| formula | space group | system | theory | grain-interior phonon thermal conductivity parallel to a at 100 nm grain size [W m-1 K-1] | b-axis κ<sub>ph</sub> within one 100 nm crystallite [W m-1 K-1] | intragrain lattice thermal conductivity along c for a grain size of 100 nm [W m-1 K-1] |
|---|---|---|---|---|---|---|
| Sr2LaBiO6 | P21/c | at 300 K | r2SCAN | 1.6 | 1.6 | 1.5 |
| Ni4Ta2O9 | P-3c1 | at 300 K | r2SCAN+U | 4.7 | 4.7 | 3.8 |
| ZrSnO4 | C2/c | at 600 K | r2SCAN | 3.5 | 2.3 | 3.1 |
| Ba<sub>2</sub>InAlTe<sub>5</sub> | Cmc2<sub>1</sub> | at a temperature of 300 K | r2SCAN+rVV10 | 1.1 | 0.33 | 0.47 |
| MgRh2SnO6 | R3 | at 600 K | r2SCAN | 6.3 | 6.3 | 6.6 |
| Gd<sub>2</sub>Pd<sub>2</sub>O<sub>5</sub> | P4<sub>2</sub>/m | at a temperature of 300 K | r2SCAN | 3.3 | 3.3 | 5.4 |
| SrIr<sub>2</sub>P<sub>2</sub> | P3<sub>2</sub>21 | at a temperature of 300 K | r2SCAN | 3.0 | 3.0 | 5.5 |
| thulium aluminum borate (TmAl<sub>3</sub>(BO<sub>3</sub>)<sub>4</sub>) | R32 | at a temperature of 300 K | r2SCAN | 7.2 | 7.2 | 7.3 |
| LiBa<sub>2</sub>AlS<sub>4</sub> | P2<sub>1</sub>/m | at a temperature of 300 K | r2SCAN+rVV10 | 0.85 | 1.1 | 1.1 |
| Rb<sub>2</sub>YBiSe<sub>4</sub> | P2/m | at a temperature of 600 K | r2SCAN+rVV10 | 0.88 | 1.1 | 0.66 |
| YSnF7 | P21/c | at 300 K | r2SCAN | 1.9 | 1.9 | 2.0 |
| Th<sub>2</sub>PON | P3m1 | at a temperature of 600 K | r2SCAN | 4.7 | 4.7 | 3.2 |